Calculated properties

With r²SCAN, we obtain for MgTiIrAl [F-43m] a static dielectric constant of 36.4.

Calculations on HgAl2Te4 [I-4] with r2SCAN and r2SCAN+rVV10 yield a static dielectric constant of 11.9.

With r2SCAN and r2SCAN+rVV10, we obtain for CH4LiN3 [P21/c] a static dielectric constant of 4.5.

Calculations on LaBiSnO6 [P-31c] with r²SCAN yield a static dielectric constant of 15.0.

Calculations on Na2SiO3 [Cmc21] with r²SCAN yield a static dielectric constant of 5.2.

With r2SCAN and HSE06, we obtain for AgTiF6 [P-1] a static dielectric constant of 9.2.

Calculations on CdIn2Se4 [I-42m] with r2SCAN and r2SCAN+rVV10 yield a static dielectric constant of 10.3.

With r²SCAN, we obtain for Mg3MoO6 [R3] a static dielectric constant of 17.2.

With r2SCAN+rVV10 and HSE06, we obtain for BaGd2S4 [Pnma] a static dielectric constant of 14.4.

With r2SCAN and HSE06, we obtain for CuWO4 [P-1] a static dielectric constant of 9.7.

Calculations on Rb2Pd3S4 [Fddd] with r²SCAN yield a static dielectric constant of 9.5.

Calculations on ordered MoTe1.5Se0.5 [P3m1] with r2SCAN and r2SCAN+rVV10 yield a static dielectric constant of 16.1.

Calculations on BaPdF4 [I4/mcm] with r²SCAN yield a static dielectric constant of 6.2.

With r2SCAN and r2SCAN+rVV10, we obtain for CuAu-ordered CuInTe2 [P-4m2] a static dielectric constant of 14.1. In experiments on CuInTe2 (I-42d), the static permittivity is 12.9 (along c, 300 K, infrared reflectivity).

With r²SCAN, we obtain for weberite-type Ho3TaO7 a static dielectric constant of 21.8.

With PBEsol+U, we obtain for AgIrF7 [Pnma] a static dielectric constant of 10.4.